Simulation summary

r²SCAN predicts that rhombohedral H6IrSc (R-3m, #166) has a magnetic moment of 0.00 μB per atom. r²SCAN predicts that tetragonal BaO8 (I4_1/a, #88) has a magnetic moment of 0.67 μB per atom. r2SCAN, harmonic predicts that LaYCu6Ga4Rh4O24 (P23) (element: Y) has an RMS displacement of Y along one axis at 298 K (r2SCAN) of 0.081 Å. HSE gives tetragonal BaBeTe2 (I-42d, #122) a theoretical lowest direct bandgap of 1.71 eV. r2SCAN+D4 gives monoclinic VO2F·H2O (Pc, #7) a mean atomic volume of 9.6 Å^3/atom. r²SCAN gives a (110) slab of orthorhombic Ca2LaMoNO5 (Cmc2_1, #36) an E_vac − E_VBM of 5.56 eV. r²SCAN predicts that rhombohedral CdLa3P3Te (R3m, #160) (elements: metals) has a minimum anti-site pair energy of 1.57 eV. r²SCAN gives a (110) slab of tetragonal LiO4PrSi (I-4, #82) a surface energy σ of 0.98 J/m2.